Computed values

Si2S3 [P-31m] / r2SCAN+rVV10 / enthalpy of formation: -0.65 eV per atom
Au38 Rb1 Y18 [P4/mmm] / DFT (r2SCAN) / total magnetic moment per atom: 0.00 μB per atom